Calculated properties

| compound | symmetry | functional | result |
|---|---|---|---|
| PmCl2F | No. 160 | r²SCAN+rVV10 | Pm–F nearest-neighbor distance 2.32 Å; Pm–Cl nearest-neighbor distance 2.92 Å |
| C11H12ClF3N2O2RuS | P-1 | r²SCAN+rVV10 | H–C nearest-neighbor distance 1.08 Å; N–C nearest-neighbor distance 1.15 Å; C–F nearest-neighbor distance 1.34 Å; minimum C–C interatomic distance 1.41 Å; O–S nearest-neighbor distance 1.44 Å; N–Ru nearest-neighbor distance 2.03 Å |
| Y4SnSbTe2 | No. 10 | r²SCAN+rVV10 | Y–Sn nearest-neighbor distance 3.02 Å; Y–Sb nearest-neighbor distance 3.05 Å; Y–Te nearest-neighbor distance 3.13 Å |
| Na2CaI2Br2 | No. 12 | r²SCAN+rVV10 | Na–Br nearest-neighbor distance 2.96 Å; Ca–Br nearest-neighbor distance 2.97 Å; Ca–I nearest-neighbor distance 3.04 Å |
| BaAuP | No. 198 | r²SCAN+rVV10 | Au–P nearest-neighbor distance 2.47 Å; Ba–P nearest-neighbor distance 3.18 Å |
| KTlFe2I8 | No. 12 | r²SCAN+U+rVV10 | Fe–I nearest-neighbor distance 2.54 Å; Tl–I nearest-neighbor distance 3.49 Å; K–I nearest-neighbor distance 3.55 Å |
| SrNiCu2 | No. 166 | r²SCAN | Ni–Cu nearest-neighbor distance 2.40 Å; Sr–Cu nearest-neighbor distance 2.94 Å |
| Gd3FeGaS7 | No. 173 | r²SCAN | Ga–S nearest-neighbor distance 2.24 Å; Fe–S nearest-neighbor distance 2.48 Å; Gd–S nearest-neighbor distance 2.78 Å |
| Ca2LaZn | No. 139 | r²SCAN | La–Zn nearest-neighbor distance 3.14 Å; Ca–Zn nearest-neighbor distance 3.23 Å; minimum Ca–Ca interatomic distance 3.77 Å |
| ordered Cu3Ge0.5Si0.5 | No. 123 | r²SCAN | minimum Cu–Cu interatomic distance 2.53 Å; Cu–Si nearest-neighbor distance 2.53 Å; Cu–Ge nearest-neighbor distance 2.57 Å |
| C30H28Co2N6O10 | No. 2 | r²SCAN+rVV10 | Co–O nearest-neighbor distance 2.01 Å |
| Sc12Fe6In | Im-3 | r²SCAN | minimum Fe–Fe interatomic distance 2.14 Å; Sc–Fe nearest-neighbor distance 2.55 Å; Sc–In nearest-neighbor distance 3.20 Å |
| CeNdS3 | No. 62 | r²SCAN | Ce–S nearest-neighbor distance 2.83 Å; Nd–S nearest-neighbor distance 2.84 Å |
| La14AlBi | No. 123 | r²SCAN | La–Al nearest-neighbor distance 3.55 Å; minimum La–La interatomic distance 3.56 Å; La–Bi nearest-neighbor distance 3.64 Å |
| Pd6Ag5Sn | P2/m | r²SCAN | Pd–Sn nearest-neighbor distance 2.71 Å; Pd–Ag nearest-neighbor distance 2.73 Å |
| Y2CuAuGe2 | No. 156 | r²SCAN | Cu–Ge nearest-neighbor distance 2.54 Å; Au–Ge nearest-neighbor distance 2.57 Å; Y–Ge nearest-neighbor distance 2.94 Å; Y–Au nearest-neighbor distance 2.98 Å |
| BaSn2Bi | No. 8 | r²SCAN+rVV10 | minimum Sn–Sn interatomic distance 2.96 Å; Sn–Bi nearest-neighbor distance 3.24 Å; Ba–Sn nearest-neighbor distance 3.53 Å; Ba–Bi nearest-neighbor distance 3.58 Å |
| ScRhCuIn | F-43m | r²SCAN | Rh–In nearest-neighbor distance 2.77 Å; Sc–Cu nearest-neighbor distance 2.77 Å; Sc–Rh nearest-neighbor distance 2.77 Å |
| Cs3ScBi2 | No. 72 | r²SCAN+rVV10 | Sc–Bi nearest-neighbor distance 2.96 Å; minimum Cs–Cs interatomic distance 3.81 Å; Cs–Bi nearest-neighbor distance 3.82 Å |
| HgC4N2H4Cl2 | No. 74 | r²SCAN+rVV10 | C–H nearest-neighbor distance 1.08 Å; minimum N–N interatomic distance 1.32 Å; Hg–N nearest-neighbor distance 2.39 Å; Hg–Cl nearest-neighbor distance 2.70 Å |
| Pd5Cu4Ga | No. 123 | r²SCAN | Pd–Cu nearest-neighbor distance 2.56 Å; Pd–Ga nearest-neighbor distance 2.59 Å |
| BaVSe2S | No. 38 | r²SCAN | V–S nearest-neighbor distance 2.35 Å; V–Se nearest-neighbor distance 2.49 Å; Ba–S nearest-neighbor distance 3.41 Å; Ba–Se nearest-neighbor distance 3.43 Å |
| Bi16O25 | No. 121 | r²SCAN | Bi–O nearest-neighbor distance 2.08 Å |
| La3MgRh | C2/m | r²SCAN | La–Rh nearest-neighbor distance 2.85 Å; minimum Mg–Mg interatomic distance 2.94 Å |
| SrScSi4N7 | No. 186 | r²SCAN | Si–N nearest-neighbor distance 1.70 Å; Sc–N nearest-neighbor distance 2.20 Å; Sr–N nearest-neighbor distance 2.91 Å |
| LiTbCu2P2 | No. 164 | r²SCAN | Cu–P nearest-neighbor distance 2.33 Å; Li–Cu nearest-neighbor distance 2.55 Å; Tb–P nearest-neighbor distance 2.88 Å |
| Mg6BiSb | No. 38 | r²SCAN+rVV10 | minimum Mg–Mg interatomic distance 2.94 Å; Mg–Sb nearest-neighbor distance 2.96 Å; Mg–Bi nearest-neighbor distance 3.08 Å |
| ordered Sr0.5Ca2.5Mg | No. 71 | r²SCAN | Ca–Mg nearest-neighbor distance 3.52 Å; Sr–Mg nearest-neighbor distance 3.97 Å |
| MnGaCr2Te6 | No. 146 | r²SCAN+rVV10 | Cr–Te nearest-neighbor distance 2.72 Å; Ga–Te nearest-neighbor distance 2.73 Å; Mn–Te nearest-neighbor distance 2.74 Å |
| Ti2Mn | No. 139 | r²SCAN | Ti–Mn nearest-neighbor distance 2.56 Å |
| FeCoSb4 | No. 10 | r²SCAN | Fe–Sb nearest-neighbor distance 2.55 Å; Co–Sb nearest-neighbor distance 2.58 Å |
| La5Fe3Ga2 | I213 | r²SCAN | Fe–Ga nearest-neighbor distance 2.57 Å; La–Fe nearest-neighbor distance 2.76 Å |